Zn2Ge3O8 (space group P4332) was studied in r²SCAN, where its magnetic moment per atom equals 0.00 μB/atom.
monoclinic Ag1 Cs1 P1 Se3 (space group #14) was studied in r2SCAN+rVV10, where its magnetic moment per atom equals 0.00 μB/atom.
rhombohedral Na1 Pr1 Te2 (space group #166) was studied in r2SCAN+rVV10 (remark: 4f moments left out), where its magnetic moment per atom equals 0.00 μB/atom.
triclinic Al1 Fe7 O32 P8 (space group #1) was studied in r2SCAN+U (remark: the magnetic order is undecided), where its magnetic moment per atom equals 0.10 μB/atom.
monoclinic Al1 O8 V1 W2 (space group #13) was studied in r2SCANh, where its magnetic moment per atom equals 0.00 μB/atom.
2H-SnS2 (space group P-3m1) was studied in rev-vdW-DF2, where its magnetic moment per atom equals 0.00 μB/atom.
Within r²SCAN, Sc2MoO6 (space group P42/mnm) is found to have a magnetic moment per atom of 0.00 μB/atom.
Within r2SCAN+rVV10, low-pressure magnesium boronitride is found to have a magnetic moment per atom of 0.00 μB/atom.
Within r²SCAN, orthorhombic O4 Pb2 Ti1 (space group #62) is found to have a magnetic moment per atom of 0.00 μB/atom.
Within r²SCAN, orthorhombic Se1 Te2 Zn3 (space group #44) is found to have a magnetic moment per atom of 0.00 μB/atom.
monoclinic F8 Na1 O40 Ti8 Tl7 W8 (space group #8) was studied in r2SCANh, where its magnetic moment per atom equals 0.00 μB/atom.
Within HSE06, monoclinic Ba2 Mn1 O6 Ru1 (space group #12) is found to have a magnetic moment per atom of 0.00 μB/atom.
CsCl-type cadmium monoxide was studied in HSE06, where its magnetic moment per atom equals 0.00 μB/atom.
monoclinic Cs3 Te3 Ti1 (space group #12) was studied in r2SCAN+rVV10, where its magnetic moment per atom equals 0.00 μB/atom.
double perovskite Y2CoMnO6 was studied in r²SCAN, where its magnetic moment per atom equals 0.00 μB/atom.
Within r²SCAN, monoclinic Ag2 Cd1 S1 Se3 Sn1 (space group #8) is found to have a magnetic moment per atom of 0.00 μB/atom.
hexagonal Al1 La3 Mg1 S7 (space group #173) was studied in HSE06, where its magnetic moment per atom equals 0.00 μB/atom.
orthorhombic Cd3 In3 Y2 (space group #47) was studied in r²SCAN, where its magnetic moment per atom equals 0.00 μB/atom.
Within HSE06, monoclinic Ga2 In1 Te3 (space group #12) is found to have a magnetic moment per atom of 0.00 μB/atom.
monoclinic Al3 In1 N4 (space group #8) was studied in r²SCAN, where its magnetic moment per atom equals 0.00 μB/atom.
Within r2SCAN+rVV10, orthorhombic C4 Nb1 Ti3 (space group #65) is found to have a magnetic moment per atom of 0.00 μB/atom.
Within r2SCAN+rVV10, BaHf4Se8 (space group R-3m) is found to have a magnetic moment per atom of 0.00 μB/atom.
Within r2SCAN+D4, monoclinic Te4 Ti1 Zr1 (space group #10) is found to have a magnetic moment per atom of 0.00 μB/atom.
Within r²SCAN, Ti5In2 (space group P21/m) is found to have a magnetic moment per atom of 0.00 μB/atom.